DFT results

Within GGA-PBEsol, the (001) facet of monoclinic V-Al compound V₅Al₂ (C2/m, No. 12) (13.2 Å film) is found to have a work function of 3.70 eV.
trigonal magnesium silver chloride (MgAgCl₃) (P3̄1m, No. 162) was studied in DD-r2SCANH, where its computed widest gap near the Fermi level equals 6.037 eV and its computed gap between filled and empty levels equals 6.037 eV.